Computed values

Calculations on a Ga atom (bonded to 4 O; 2.38 Å from the defect) at interstitial H (charge -1; as a hydroxyl; nearest metals Zn at 2.2 Å, Ga at 2.4 Å, Ga at 2.6 Å, In at 2.7 Å and Ga at 3.1 Å) in amorphous InGaZnO4 with r2SCAN (remark: such values missed their lab check; a learned potential made the glass; the structure isn't a minimum in HSE06; metals trap two of the electrons, and in HSE06 such forms are almost never as stable as charge +1; includes a lasting rearrangement of the glass; the sign means little, as η is near 1) yield a ⁷¹Ga quadrupolar coupling constant C_Q of -10.3 MHz and a quadrupolar asymmetry of 0.91.